Computed values

We ran r2SCAN on Ag1 Au2 In1 Pd1 in No. 156 and found that its lowest optical phonon at the zone centre (negative if imaginary) is 63.26 cm⁻¹.
We ran PBEsol on Ag1 Cd1 Na1 O4 Si1 in No. 82 and found that its lowest optical phonon at the zone centre (negative if imaginary) is 42.52 cm⁻¹.
We ran r2SCAN on Al2 Be2 N1 P5 Si2 in No. 1 (-2.4% uniaxial strain parallel to [100]) and found that its lowest optical phonon at the zone centre (negative if imaginary) is 130.7 cm⁻¹.
When InGa3As2Sb2 in Amm2 (at 4 GPa) is calculated with r2SCAN, the lowest optical phonon at the zone centre (negative if imaginary) is 36.83 cm⁻¹.
When F in No. 12 (pressure: 1.5 GPa) is calculated with HSE06+D3, the lowest optical phonon at the zone centre (negative if imaginary) is 65.40 cm⁻¹.
When Cu1 Ni4 Sc1 in No. 216 is calculated with MACE-MPA-0 (machine-learned potential), the lowest optical phonon at the zone centre (negative if imaginary) is 107.2 cm⁻¹.
We ran r2SCAN on Sb2 Sn1 Zn1 in No. 122 (under biaxial strain of +1.2% in the (001) plane) and found that its lowest optical phonon at the zone centre (negative if imaginary) is 50.05 cm⁻¹.
We ran PBEsol on Ge1 Mo1 Si1 in No. 15 and found that its lowest optical phonon at the zone centre (negative if imaginary) is 125.1 cm⁻¹.
When Co1 Sb1 Zn1 in No. 216 is calculated with MACE-MPA-0 (machine-learned potential), the lowest optical phonon at the zone centre (negative if imaginary) is 138.9 cm⁻¹.
We ran HSE06 on As1 Ga4 N2 Sb1 in No. 25 and found that its lowest optical phonon at the zone centre (negative if imaginary) is -111.2 cm⁻¹.
When Ga2AsSb in P3m1 (at 8 GPa) is calculated with GAM, the lowest optical phonon at the zone centre (negative if imaginary) is 31.46 cm⁻¹.
When Pd1 Sn1 Te1 in No. 216 is calculated with HSE06, the lowest optical phonon at the zone centre (negative if imaginary) is 98.12 cm⁻¹.
When Ba2CuSeO6 in Fm-3m is calculated with GAM, the lowest optical phonon at the zone centre (negative if imaginary) is -59.11 cm⁻¹.
We ran MACE-MPA-0+D3(BJ) (machine-learned potential) on Ag2 O6 Te1 Zn2 in No. 12 and found that its lowest optical phonon at the zone centre (negative if imaginary) is 40.81 cm⁻¹.
We ran r2SCAN on ordered Cd0.5Mg0.5S in No. 31 (-2.4% uniaxial strain parallel to [001]) and found that its lowest optical phonon at the zone centre (negative if imaginary) is 51.98 cm⁻¹, its mean electronic relative permittivity is 4.519 and its long-wavelength refractive index (mean over directions) is 2.126.
We ran r2SCAN on Cd4 S5 Sn1 in No. 139 and found that its lowest optical phonon at the zone centre (negative if imaginary) is 41.57 cm⁻¹.
We ran PET-OMat-S (machine-learned potential) on Fe2 Mn1 Si3 in No. 65 and found that its lowest optical phonon at the zone centre (negative if imaginary) is 177.7 cm⁻¹.
We ran r2SCAN on Sc2Zr2FeRuCo2 in I4mm (+2.4% biaxial strain in the (001) plane) and found that its lowest optical phonon at the zone centre (negative if imaginary) is 108.8 cm⁻¹.
When ordered AlP0.625Sb0.375 in No. 6 (under biaxial strain of +2.25% in the (010) plane) is calculated with MACE-MPA-0+D3(BJ) (machine-learned potential), the lowest optical phonon at the zone centre (negative if imaginary) is 48.56 cm⁻¹.
We ran PBEsol on Cr1 Mo2 O6 V1 in No. 146 (pressure: 2 GPa) and found that its lowest optical phonon at the zone centre (negative if imaginary) is 221.5 cm⁻¹.
When Mo2 V1 in No. 164 is calculated with PBEsol, the lowest optical phonon at the zone centre (negative if imaginary) is 223.0 cm⁻¹, the resistivity from phonons at 300 K (in the basal plane) is 5.351 μΩ cm, the resistivity from phonons at 300 K (along c) is 4.190 μΩ cm, the electron-phonon coupling constant λ is 0.247 and the electrons' mean free path at 300 K is 15.79 nm.
When Al2 Cu1 Mo1 in No. 123 is calculated with LDA, the lowest optical phonon at the zone centre (negative if imaginary) is 165.3 cm⁻¹.
We ran rVV10 on Hf1 Nb1 Se8 Zr2 in No. 12 (under biaxial strain of +2% in the (100) plane) and found that its lowest optical phonon at the zone centre (negative if imaginary) is 51.85 cm⁻¹.
We ran HSE06 on AgInSTe in Cc and found that its lowest optical phonon at the zone centre (negative if imaginary) is 34.59 cm⁻¹.
We ran PET-OMAD-S (machine-learned potential) on ordered GaP0.6Sb0.4 in No. 44 and found that its lowest optical phonon at the zone centre (negative if imaginary) is 47.55 cm⁻¹, its mean lattice thermal conductivity at 300 K is 14.19 W/(m K) and its mean lattice thermal conductivity at 300 K with a single isotope of each element is 14.51 W/(m K).
When S2 Te1 Zn3 in No. 119 (-1.5% uniaxial strain parallel to [001]) is calculated with PBEsol, the lowest optical phonon at the zone centre (negative if imaginary) is 61.92 cm⁻¹, the mean lattice thermal conductivity at 300 K is 12.16 W/(m K), the lattice thermal conductivity across the c axis at 300 K is 14.00 W/(m K) and the mean lattice thermal conductivity at 300 K with a single isotope of each element is 12.82 W/(m K).
We ran HSE06 on Co in No. 223 (remark: doubtful: the run may have ended in a false, metastable or unconverged electronic or spin state) and found that its lowest optical phonon at the zone centre (negative if imaginary) is -593.1 cm⁻¹.
We ran SevenNet-0 (machine-learned potential) on Fe4 Ir1 in No. 87 and found that its lowest optical phonon at the zone centre (negative if imaginary) is 112.7 cm⁻¹.
When Ag2ZnPbTe4 in I-4 is calculated with PBEsol, the lowest optical phonon at the zone centre (negative if imaginary) is 31.01 cm⁻¹.
We ran r²SCAN+rVV10 on Hf1 S2 Se2 W1 in No. 160 and found that its lowest optical phonon at the zone centre (negative if imaginary) is 20.91 cm⁻¹.
When Au3 Cs3 P2 in No. 166 is calculated with PET-OMat-S (machine-learned potential), the lowest optical phonon at the zone centre (negative if imaginary) is 28.91 cm⁻¹.
When K4Na2AsBi in P-6m2 is calculated with r2SCAN, the lowest optical phonon at the zone centre (negative if imaginary) is 42.01 cm⁻¹.